Relaxed structures from a DFT study of Mn substituting for Co at the Σ5 (310)[001] symmetric tilt grain boundary in fluorite CoSi2

They can include metastable forms and reference structures, such as a clean host or a free molecule. Learned potentials proposed many of the starting structures, and made any amorphous part.

A slab (57 Co, 1 Mn and 116 Si atoms, net moment 3 μB), relaxed in r2SCAN with the first 30 atoms held:
174
Lattice="10.6311 0 0 0 8.4046 0 0 0 37.41" pbc="T T F"
Co 8.067 4.074 16.045
Si 1.344 8.139 16.164
Si 9.346 8.125 16.172
Si 1.404 2.187 16.713
Si 9.239 2.201 16.705
Co 5.44 6.574 16.734
Si 6.723 2.365 16.77
Si 3.931 2.54 16.78
Co 0.066 6.302 16.896
Co 10.599 3.744 17.556
Si 6.369 4.648 17.812
Co 4.032 4.795 17.834
Si 8.862 5.316 17.937
Co 2.718 0.79 18.036
Si 1.79 5.16 17.973
Si 3.649 7.077 18.015
Si 7.239 7.159 17.986
Co 8.003 0.861 18.071
Si 0.05 6.97 18.975
Si 9.291 2.719 19.149
Si 6.713 2.516 19.182
Si 1.285 2.681 19.154
Si 3.923 2.696 19.159
Co 5.461 6.512 19.225
Co 7.825 4.416 19.842
Si 6.624 0.042 19.986
Si 4.031 0.055 19.976
Si 9.226 0.244 19.969
Si 1.411 0.268 19.961
Co 2.617 4.339 19.97
Si 0.044 1.478 6.526
Mn 8.163 1.552 6.625
Si 9.418 5.658 6.824
Si 4.073 5.497 6.851
Si 1.246 5.699 6.875
Si 1.392 8.14 7.542
Si 6.636 8.322 7.549
Co 8.023 4.032 7.574
Co 2.638 4.059 7.562
Si 9.278 8.045 7.589
Si 3.936 8.305 7.676
Co 5.305 6.648 8.235
Si 3.972 2.387 8.345
Si 6.597 2.417 8.369
Si 1.307 2.402 8.451
Si 9.35 2.473 8.531
Co 0.023 6.609 8.586
Co 7.992 0.725 9.221
Si 6.65 4.954 9.18
Co 2.624 0.707 9.263
Si 1.369 4.9 9.29
Si 3.982 4.921 9.258
Si 9.278 4.927 9.278
Co 5.308 3.233 10.039
Si 6.634 7.44 10.034
Co 0.013 3.263 10.134
Si 4.018 7.424 10.068
Si 1.356 7.452 10.169
Si 9.282 7.472 10.164
Si 3.982 1.563 10.911
Si 6.658 1.564 10.913
Si 9.308 1.553 10.948
Co 7.925 5.776 10.93
Si 1.323 1.56 10.955
Co 2.715 5.769 10.951
Si 6.618 4.079 11.744
Co 5.324 8.277 11.749
Si 1.367 4.085 11.791
Si 4.008 4.058 11.774
Si 9.268 4.086 11.77
Co 0.009 8.284 11.824
Co 2.678 2.378 12.613
Co 7.957 2.401 12.612
Si 1.357 6.593 12.642
Si 6.648 6.608 12.65
Si 9.289 6.596 12.622
Si 4.002 6.605 12.677
Si 9.279 0.723 13.441
Co 10.616 4.9 13.427
Si 1.373 0.692 13.467
Si 4.022 0.723 13.47
Si 6.624 0.73 13.459
Co 5.314 4.896 13.488
Si 1.282 3.173 14.252
Si 9.32 3.196 14.276
Si 3.932 3.256 14.296
Si 6.685 3.257 14.299
Co 8.006 7.482 14.346
Co 2.684 7.46 14.374
Si 6.714 5.717 15.079
Si 9.315 5.748 15.11
Si 1.33 5.767 15.059
Co 10.623 1.395 15.156
Co 5.312 1.635 15.223
Si 3.967 5.67 15.231
Si 6.648 8.329 15.947
Co 2.463 4.048 15.962
Si 4.028 8.333 15.984
Co 5.304 1.787 20.725
Co 10.595 1.866 20.807
Si 1.343 6.004 20.832
Si 9.252 6.01 20.798
Si 3.96 5.982 20.881
Si 6.673 6.018 21.014
Si 9.229 3.545 21.624
Co 2.646 7.728 21.644
Si 1.321 3.53 21.664
Si 3.979 3.489 21.664
Si 6.601 3.497 21.659
Co 7.99 7.737 21.681
Si 1.31 1.005 22.491
Si 3.985 0.997 22.503
Si 6.614 0.993 22.511
Si 9.291 1.024 22.508
Co 10.588 5.203 22.469
Co 5.29 5.163 22.565
Co 2.651 2.677 23.328
Co 7.937 2.69 23.322
Si 1.319 6.87 23.339
Si 3.961 6.874 23.354
Si 6.623 6.886 23.379
Si 9.28 6.878 23.367
Co 5.294 0.155 24.202
Co 10.617 0.16 24.159
Si 3.959 4.335 24.221
Si 6.621 4.341 24.232
Si 1.303 4.363 24.171
Si 9.281 4.356 24.18
Si 1.31 1.843 24.99
Si 9.273 1.843 25.01
Si 3.982 1.857 25.027
Si 6.615 1.854 25.036
Co 7.934 6.032 25.047
Co 2.648 6.025 25.055
Si 1.357 7.763 25.808
Si 9.239 7.757 25.817
Co 5.295 3.547 25.937
Co 10.622 3.508 25.879
Si 3.974 7.72 25.892
Si 6.587 7.699 25.916
Co 2.644 1.032 26.689
Co 7.926 0.999 26.708
Si 1.308 5.205 26.722
Si 9.295 5.205 26.677
Si 3.903 5.183 26.776
Si 6.67 5.193 26.771
Co 10.626 6.972 27.404
Si 9.303 2.638 27.535
Si 1.286 2.66 27.563
Si 3.955 2.695 27.564
Si 6.65 2.716 27.612
Co 5.243 6.834 27.667
Si 1.265 0.211 28.345
Si 6.637 0.119 28.397
Si 3.932 0.201 28.386
Si 9.239 0.173 28.42
Co 8.121 4.362 28.448
Co 2.523 4.35 28.565
Si 9.393 6.152 29.03
Si 1.229 6.143 29.167
Co 5.304 1.801 29.271
Co 10.579 1.847 29.3
Si 6.545 5.895 29.251
Si 3.79 6.162 29.255
Si 4.199 3.629 29.943
Co 10.581 4.328 30.049
Co 2.516 7.827 30.05
Si 8.759 2.904 30.142
Co 7.923 7.541 30.076
Si 1.771 2.874 30.153
Co 6.561 3.64 30.223
Si 6.991 1.159 30.643
Si 3.635 1.242 30.691
Si 8.254 5.233 30.916

A slab (57 Co, 1 Mn and 116 Si atoms, net moment 2.6 μB), relaxed in r2SCAN with the first 30 atoms held:
174
Lattice="10.6311 0 0 0 8.4046 0 0 0 37.41" pbc="T T F"
Co 8.067 4.074 16.045
Si 1.344 8.139 16.164
Si 9.346 8.125 16.172
Si 1.404 2.187 16.713
Si 9.239 2.201 16.705
Co 5.44 6.574 16.734
Si 6.723 2.365 16.77
Si 3.931 2.54 16.78
Co 0.066 6.302 16.896
Co 10.599 3.744 17.556
Si 6.369 4.648 17.812
Co 4.032 4.795 17.834
Si 8.862 5.316 17.937
Co 2.718 0.79 18.036
Si 1.79 5.16 17.973
Si 3.649 7.077 18.015
Si 7.239 7.159 17.986
Co 8.003 0.861 18.071
Si 0.05 6.97 18.975
Si 9.291 2.719 19.149
Si 6.713 2.516 19.182
Si 1.285 2.681 19.154
Si 3.923 2.696 19.159
Co 5.461 6.512 19.225
Co 7.825 4.416 19.842
Si 6.624 0.042 19.986
Si 4.031 0.055 19.976
Si 9.226 0.244 19.969
Si 1.411 0.268 19.961
Co 2.617 4.339 19.97
Si 10.602 1.467 6.491
Mn 5.249 1.615 6.523
Si 9.342 5.734 6.833
Si 1.208 5.695 6.868
Si 3.913 5.707 6.877
Co 2.608 4.083 7.543
Si 3.861 8.236 7.504
Co 7.97 4.085 7.567
Si 1.359 8.212 7.598
Si 9.21 8.193 7.566
Si 6.713 8.294 7.614
Co 5.321 6.614 8.303
Si 1.288 2.383 8.414
Si 3.911 2.444 8.447
Si 6.679 2.406 8.416
Si 9.287 2.422 8.412
Co 10.616 6.635 8.517
Si 3.983 4.907 9.242
Si 6.644 4.939 9.209
Co 2.658 0.703 9.264
Co 7.989 0.722 9.301
Si 1.332 4.91 9.277
Si 9.267 4.915 9.251
Si 4.023 7.427 10.049
Co 5.308 3.241 10.085
Co 10.619 3.245 10.085
Si 6.633 7.425 10.064
Si 1.338 7.452 10.141
Si 9.294 7.463 10.161
Si 1.321 1.555 10.93
Si 3.987 1.551 10.93
Si 6.642 1.574 10.945
Co 2.695 5.766 10.93
Co 7.943 5.76 10.939
Si 9.316 1.558 10.955
Si 1.343 4.072 11.762
Si 3.994 4.075 11.786
Si 6.626 4.082 11.768
Si 9.281 4.07 11.759
Co 0.02 8.28 11.824
Co 5.319 8.268 11.758
Co 2.665 2.384 12.606
Co 7.961 2.405 12.628
Si 1.358 6.59 12.633
Si 9.294 6.598 12.621
Si 3.991 6.598 12.659
Si 6.651 6.603 12.652
Si 9.287 0.722 13.435
Co 10.618 4.899 13.418
Si 1.373 0.692 13.462
Si 4.013 0.725 13.471
Si 6.625 0.729 13.462
Co 5.309 4.902 13.498
Si 1.278 3.174 14.248
Si 9.325 3.199 14.281
Si 3.929 3.254 14.291
Si 6.681 3.26 14.306
Co 8.009 7.484 14.347
Co 2.682 7.458 14.373
Si 6.716 5.72 15.083
Si 9.319 5.747 15.107
Si 1.327 5.765 15.057
Co 10.624 1.394 15.158
Co 5.31 1.634 15.221
Si 3.964 5.669 15.237
Si 6.65 8.33 15.947
Co 2.461 4.046 15.96
Si 4.026 8.332 15.984
Co 5.304 1.787 20.725
Co 10.595 1.866 20.807
Si 1.343 6.004 20.832
Si 9.252 6.01 20.798
Si 3.96 5.982 20.881
Si 6.672 6.018 21.014
Si 9.229 3.546 21.624
Co 2.646 7.728 21.644
Si 1.321 3.53 21.664
Si 3.978 3.489 21.664
Si 6.601 3.497 21.659
Co 7.99 7.737 21.681
Si 1.309 1.005 22.491
Si 3.985 0.997 22.503
Si 6.614 0.993 22.511
Si 9.291 1.024 22.508
Co 10.588 5.203 22.469
Co 5.29 5.163 22.565
Co 2.651 2.677 23.328
Co 7.937 2.69 23.322
Si 1.319 6.87 23.339
Si 3.961 6.874 23.354
Si 6.623 6.886 23.379
Si 9.28 6.878 23.367
Co 5.293 0.155 24.202
Co 10.616 0.16 24.159
Si 3.959 4.335 24.22
Si 6.621 4.341 24.232
Si 1.303 4.363 24.171
Si 9.281 4.356 24.18
Si 1.31 1.843 24.989
Si 9.273 1.843 25.01
Si 3.982 1.857 25.027
Si 6.615 1.854 25.036
Co 7.934 6.031 25.048
Co 2.648 6.024 25.055
Si 1.357 7.763 25.808
Si 9.239 7.757 25.817
Co 5.295 3.548 25.937
Co 10.622 3.508 25.879
Si 3.973 7.72 25.892
Si 6.587 7.699 25.916
Co 2.644 1.032 26.689
Co 7.925 0.999 26.708
Si 1.308 5.205 26.722
Si 9.295 5.204 26.677
Si 3.903 5.183 26.776
Si 6.67 5.194 26.771
Co 10.626 6.971 27.404
Si 9.303 2.638 27.535
Si 1.286 2.66 27.563
Si 3.955 2.695 27.564
Si 6.65 2.716 27.612
Co 5.243 6.834 27.667
Si 1.266 0.21 28.344
Si 6.637 0.119 28.397
Si 3.932 0.202 28.386
Si 9.239 0.172 28.419
Co 8.12 4.363 28.449
Co 2.523 4.35 28.565
Si 9.394 6.152 29.03
Si 1.229 6.143 29.167
Co 5.305 1.801 29.27
Co 10.579 1.845 29.299
Si 6.543 5.895 29.252
Si 3.79 6.162 29.254
Si 4.199 3.628 29.944
Co 10.581 4.327 30.049
Co 2.516 7.828 30.049
Si 8.76 2.902 30.142
Co 7.923 7.54 30.076
Si 1.772 2.871 30.152
Co 6.562 3.639 30.224
Si 6.992 1.159 30.643
Si 3.637 1.241 30.692
Si 8.255 5.231 30.914

A slab (58 Co and 116 Si atoms, net moment 1.7 μB), relaxed in r2SCAN with the first 30 atoms held:
174
Lattice="10.6311 0 0 0 8.4046 0 0 0 37.41" pbc="T T F"
Co 8.067 4.074 16.045
Si 1.344 8.139 16.164
Si 9.346 8.125 16.172
Si 1.404 2.187 16.713
Si 9.239 2.201 16.705
Co 5.44 6.574 16.734
Si 6.723 2.365 16.77
Si 3.931 2.54 16.78
Co 0.066 6.302 16.896
Co 10.599 3.744 17.556
Si 6.369 4.648 17.812
Co 4.032 4.795 17.834
Si 8.862 5.316 17.937
Co 2.718 0.79 18.036
Si 1.79 5.16 17.973
Si 3.649 7.077 18.015
Si 7.239 7.159 17.986
Co 8.003 0.861 18.071
Si 0.05 6.97 18.975
Si 9.291 2.719 19.149
Si 6.713 2.516 19.182
Si 1.285 2.681 19.154
Si 3.923 2.696 19.159
Co 5.461 6.512 19.225
Co 7.825 4.416 19.842
Si 6.624 0.042 19.986
Si 4.031 0.055 19.976
Si 9.226 0.244 19.969
Si 1.411 0.268 19.961
Co 2.617 4.339 19.97
Si 10.567 1.496 6.547
Si 4.085 5.492 6.842
Si 9.414 5.646 6.824
Co 8.272 1.438 6.907
Si 1.236 5.713 6.867
Si 1.352 8.16 7.535
Co 8.02 4.038 7.598
Co 2.634 4.072 7.557
Si 9.223 7.984 7.579
Si 6.654 8.353 7.595
Si 3.923 8.325 7.656
Co 5.294 6.678 8.214
Si 3.971 2.399 8.325
Si 6.622 2.386 8.331
Si 1.278 2.41 8.425
Si 9.305 2.487 8.562
Co 0.018 6.62 8.594
Co 2.612 0.723 9.242
Si 3.984 4.93 9.248
Si 6.654 4.976 9.163
Co 7.982 0.701 9.285
Si 1.363 4.904 9.281
Si 9.27 4.937 9.279
Co 5.321 3.238 10.008
Si 6.619 7.428 10.047
Co 0.006 3.269 10.134
Si 4.006 7.436 10.054
Si 1.359 7.46 10.165
Si 9.283 7.462 10.185
Si 1.321 1.567 10.948
Si 3.982 1.569 10.889
Si 6.646 1.567 10.926
Co 2.715 5.771 10.942
Co 7.919 5.775 10.94
Si 9.312 1.555 10.969
Si 6.614 4.075 11.74
Si 1.371 4.087 11.788
Si 4.016 4.06 11.759
Si 9.261 4.084 11.774
Co 0.018 8.285 11.832
Co 5.306 8.277 11.751
Co 2.685 2.382 12.602
Co 7.951 2.401 12.622
Si 1.36 6.592 12.64
Si 9.287 6.596 12.626
Si 3.995 6.601 12.678
Si 6.641 6.612 12.653
Si 9.277 0.724 13.444
Co 10.617 4.898 13.423
Si 1.381 0.698 13.466
Si 4.017 0.724 13.475
Si 6.617 0.728 13.459
Co 5.311 4.895 13.483
Si 1.287 3.173 14.248
Si 9.32 3.197 14.277
Si 3.932 3.255 14.292
Si 6.681 3.259 14.303
Co 8.004 7.483 14.345
Co 2.682 7.459 14.377
Si 6.712 5.717 15.077
Si 9.315 5.748 15.11
Si 1.327 5.764 15.057
Co 10.625 1.396 15.154
Co 5.31 1.635 15.224
Si 3.967 5.67 15.23
Si 6.648 8.329 15.947
Co 2.464 4.048 15.961
Si 4.027 8.332 15.984
Co 5.304 1.787 20.725
Co 10.595 1.866 20.807
Si 1.343 6.003 20.832
Si 9.252 6.01 20.798
Si 3.96 5.982 20.881
Si 6.673 6.018 21.014
Si 9.229 3.545 21.624
Co 2.645 7.728 21.643
Si 1.321 3.53 21.664
Si 3.979 3.489 21.665
Si 6.601 3.497 21.659
Co 7.99 7.737 21.681
Si 1.309 1.005 22.491
Si 3.985 0.997 22.503
Si 6.614 0.993 22.511
Si 9.291 1.024 22.508
Co 10.588 5.203 22.469
Co 5.29 5.163 22.565
Co 2.651 2.677 23.328
Co 7.937 2.689 23.323
Si 1.319 6.87 23.339
Si 3.961 6.874 23.354
Si 6.624 6.886 23.379
Si 9.28 6.878 23.367
Co 5.294 0.154 24.202
Co 10.617 0.16 24.159
Si 3.96 4.335 24.221
Si 6.621 4.341 24.232
Si 1.303 4.363 24.171
Si 9.281 4.356 24.18
Si 1.31 1.843 24.989
Si 9.273 1.843 25.01
Si 3.982 1.857 25.027
Si 6.615 1.854 25.036
Co 7.934 6.031 25.048
Co 2.648 6.024 25.055
Si 1.357 7.763 25.808
Si 9.239 7.757 25.817
Co 5.295 3.548 25.937
Co 10.622 3.508 25.879
Si 3.974 7.72 25.892
Si 6.587 7.698 25.916
Co 2.644 1.032 26.689
Co 7.925 0.999 26.708
Si 1.308 5.205 26.722
Si 9.295 5.204 26.677
Si 3.903 5.182 26.777
Si 6.67 5.193 26.771
Co 10.626 6.972 27.404
Si 9.303 2.638 27.535
Si 1.286 2.66 27.563
Si 3.955 2.695 27.564
Si 6.65 2.716 27.612
Co 5.243 6.834 27.667
Si 1.266 0.21 28.345
Si 6.637 0.119 28.397
Si 3.932 0.201 28.386
Si 9.239 0.172 28.419
Co 8.121 4.362 28.449
Co 2.523 4.35 28.566
Si 9.394 6.152 29.03
Si 1.229 6.143 29.167
Co 5.305 1.801 29.27
Co 10.579 1.845 29.3
Si 6.543 5.894 29.252
Si 3.79 6.161 29.255
Si 4.199 3.628 29.944
Co 10.582 4.326 30.047
Co 2.517 7.827 30.05
Si 8.759 2.901 30.14
Co 7.922 7.539 30.076
Si 1.772 2.871 30.152
Co 6.561 3.64 30.224
Si 6.991 1.157 30.644
Si 3.637 1.241 30.692
Si 8.256 5.231 30.915
